- ScInN2 (C2/c), neutral Li at an interstitial site, vs. pure elements, 32 atoms/cell: DFT (r2SCAN) defect formation enthalpy ΔHf 3.32 eV
- β-selenium(IV) oxide, substitutional Cr impurity at the Se site (site 2 of 2), substitution level 1/8: rVV10 total magnetization of the cell 2 μB, maximum local spin moment 1.423 μB
- InAuZrTe3 (P21/m), (010) slab, film 6.1 angstroms in thickness: HISS computed electronic band gap 0.00 eV
- Sb4STe5 (Pm), Br substituting for Te (site 2 of 5), 1 in 20: r2SCAN+D3(BJ) (remark: doubtful) substitution energy E_sub -0.49 eV
- BaNi2Si (P63/mmc): hybrid DFT (HSE06) N(E) within ~0.2 eV of EF 0.568 states/eV per atom
- UBiTe (P4/nmm), neutral U vacancy defect, vs. pure elements, 24 atoms/cell: DFT (r2SCAN) defect formation enthalpy ΔHf 3.30 eV
- In2Te (C2/m), (100) slab, film 12.5 angstroms in thickness: DFT (LDA) electron work function 4.16 eV
- Bi4SO3Te2 (C222): DFT (r2SCAN) N(E) within ~0.4 eV of EF 0.101 states/eV per atom
- MgRhGa (P31m), neutral Ga vacancy defect, 27-atom supercell: hybrid DFT (HSE06) N(E) within ~0.4 eV of EF 0.311 states/eV per atom
- Ge6STe5 (Pm), neutral Te vacancy defect (site 4 of 5), 24-atom supercell: vdW-DF-cx computed largest energy gap near the Fermi level 0.397 eV, computed E_gap (HOMO-LUMO) 0.397 eV
- V3W3Ge2 (R32): PET-OMat-S (machine-learned potential) modulus of rigidity (Hill average) 109.5 GPa, Hill-averaged Young's modulus 281.1 GPa, C11 357.5 GPa, C12 141.1 GPa, C13 149.6 GPa, C33 349.2 GPa
- HfPtS4 (P-3m1), neutral S-on-Pt antisite, 24-atom cell: TASK computed largest energy gap near the Fermi level 0.389 eV, computed E_gap (HOMO-LUMO) 0.311 eV
- Ca3STe2 (P-3m1), (11-20) slab, film 4.3 angstroms in thickness: hybrid DFT (HSE06) valence band maximum below the vacuum level 5.33 eV
- In3Ga2N5 (Imm2), neutral In vacancy defect (site 2 of 2), 30-atom supercell: hybrid DFT (HSE06) mean radial shift ⟨Δr⟩ of the defect's first neighbours (negative if inward) 0.185 angstrom, largest displacement of a host atom 0.262 angstrom
- Hf5SnSb2 (C2/c): DFT (LDA) N(E) within ~0.4 eV of EF 0.728 states/eV per atom
- CaAu3Zn3 (P63/m), (0001) slab, film 10.5 angstroms in thickness: HSE12 computed electronic band gap 0.00 eV